Calculated properties

Compound; Space group; Theory; Remark; Formation energy referenced to the P3m1 phases of SnGe3 and SnSi3 [meV/atom]
ordered Sn0.25Si0.125Ge0.625; P3m1; DFT (PBEsol); doubtful: it includes the strain energy of another functional's geometry; 3.021